DFT results

crystal, space group, theory, low-frequency dielectric constant, experiment
Ho₂MgO₆Ti, No. 4, DFT-r2SCAN, 45.6, -
Ge₂PdPtSe₂, No. 4, r²SCAN+rVV10, 28.7, -
BaH₆IrK, No. 216, DFT-r2SCAN, 7.4, -
B₂Nb₃O₁₂Rb₃, No. 157, DFT-r2SCAN, 19.1, -
BBiF₆, No. 4, r²SCAN+rVV10, 11.7, -
Al₂KNaS₄, No. 82, r²SCAN+rVV10, 7.9, -
tolovkite (IrSSb), No. 198, DFT-r2SCAN, 18.8, -
CaSnO3, R3c, DFT-r2SCAN, 14.4, "CaSnO3 (perovskite, Pnma): static permittivity = 14 (ceramic, 293 K, at 1 MHz)"
KNi₂S₃, No. 164, DFT-r2SCAN, 14.6, -
Au(NH3)Br, P21/m, r²SCAN+D4, 4.8, -
Ho(NO3)3, P21/c, r²SCAN+D4, 5.2, -
lithium hexafluoroaluminate (Li₃AlF₆), No. 33, r²SCAN+rVV10, 6.9, -
RbSnF3, R3c, DFT-r2SCAN, 5.7, -
F₁₅OSn₆Ta, No. 9, r²SCAN+rVV10, 20.9, -
RbBe2F5, C2, DFT-r2SCAN, 4.4, -
lead squarate (PbC₄O₄), No. 140, r²SCAN+rVV10, 20.1, -